First-principles data

We ran DD-PBE0 on HSE06 geometries on the C–F complex (C_Si–F_i) in silicon (charge 0, spin 1/2, about Cs symmetry, nucleus: Si with 1 F at 1.83 Å, 1 C at 1.95 Å and 2 Si at 2.38 to 2.39 Å, with the most spin) (remark: this charge is never the stable one; probably depends on the cell's size; the isotropic part lacks core polarization) and found that its Fermi-contact hyperfine coupling a for silicon-29 is -119 MHz and its silicon-29 dipolar hyperfine coupling constant (A∥ − A_iso)/2 is -16.0 MHz.
We ran DFT-HSE06 on a Ni substitutional on Si in 4H-silicon carbide (4H polytype, charge 0, spin 1, on the hexagonal site of Si, about Cs symmetry, nucleus: Si with 4 C at 1.87 to 1.89 Å, 3.11 Å from the atom with the most spin, mean of 2 alike) (remark: the isotropic part lacks core polarization) and found that its Fermi-contact hyperfine coupling a for silicon-29 is -7.93 MHz and its silicon-29 dipolar hyperfine coupling constant (A∥ − A_iso)/2 is -0.77 MHz.
When the C–O complex (C_Si–O_N) in beta-silicon nitride (charge 0, spin 1/2, on the N site with 3 Si at a mean 1.73 Å, about Cs symmetry, nucleus: Si with 4 N at 1.73 to 1.78 Å, 2.9 Å from the atom with the most spin, mean of 2 alike) is calculated with DFT-HSE06 (remark: the isotropic part lacks core polarization), the Fermi-contact hyperfine coupling a for silicon-29 is -43.5 MHz and the silicon-29 dipolar hyperfine coupling constant (A∥ − A_iso)/2 is -3.12 MHz.